cubic yttrium(III) oxide, manganese substitutional on yttrium, charge -1, spin 5/2, on the Y site with 6 O at a mean 2.28 Å, about S6 symmetry, nucleus: Mn with 6 O at 2.30 Å, part of the defect and with the most spin by HSE06 (remark: transition-metal guests' couplings missed their lab check; the orbital term is left out, and may be large) -> isotropic ⁵⁵Mn hyperfine coupling a -160 MHz, axial ⁵⁵Mn hyperfine coupling b (A∥ = a + 2b) -1.57 MHz
rutile TiO2 [P42/mnm], Mn on Ti's site, charge -2, spin 5/2, about D2h symmetry, nucleus: Mn with 6 O at 2.07 to 2.11 Å, part of the defect and with the most spin by HSE06 (remark: transition-metal guests' couplings missed their lab check; the orbital term is left out, and may be large) -> isotropic ⁵⁵Mn hyperfine coupling a -155 MHz, axial ⁵⁵Mn hyperfine coupling b (A∥ = a + 2b) 0.86 MHz
wurtzite gallium(III) nitride, manganese–scandium complex (Mn_Ga–Sc_Ga), charge +1, spin 3/2, about Cs symmetry, nucleus: Mn with 4 N at 1.85 to 1.96 Å, part of the defect and with the most spin by HSE06 (remark: transition-metal guests' couplings missed their lab check; the orbital term is left out, and may be large) -> isotropic ⁵⁵Mn hyperfine coupling a -89.3 MHz, axial ⁵⁵Mn hyperfine coupling b (A∥ = a + 2b) 29.1 MHz